1. K₃NaMn₂Cl₉ in P3̄m1, #164: r2SCAN+U+rVV10 mean atomic volume 25.0 Å3/atom
2. HfCrZn₁₁ in C2/m, #12: DFT-r2SCAN average Bader charge of Hf 1.46 e, average Bader charge of Cr 0.43 e, average Bader charge of Zn -0.17 e
3. Ba₅CaAu₄ in C2/m, #12: DFT-r2SCAN elastic constant C46 -1.5 GPa
4. NaCaFeH₆ in F4̄3m, #216: r2SCAN shifted to the HSE06 gap RI (long-wavelength limit) 1.83, ε_∞ 3.36, n at 589 nm 1.87, V_d 33, optical absorption edge at 1 μm⁻¹ (direct transitions only) 4.29 eV, theoretical absorption onset energy minus bandgap 1.00 eV